Experimentally, HgO (Pnma) has a formation enthalpy of -21.7 kcal/mol, or -0.471 eV/atom (montroydite, red form). We ran rev-vdW-DF2 on montroydite (HgO) (space group Pnma, No. 62) and found that its formation enthalpy is -0.40 eV per atom.
When Sn₂SiGe₅C₂ (space group Cm, No. 8) is calculated with PET-OMAD-S (machine-learned potential), the formation enthalpy is 0.44 eV per atom.
We ran r2SCAN on BaLaPd₂Sb₂ (barium lanthanum palladium antimonide) (space group P3̄m1, No. 164) and found that its formation enthalpy is -1.18 eV per atom.
We ran r2SCAN+SOC on YCu₂As₂ (yttrium copper arsenide) (space group P3̄m1, No. 164) (remark: doubtful: it includes the strain energy of another functional's geometry) and found that its formation enthalpy is -0.73 eV per atom.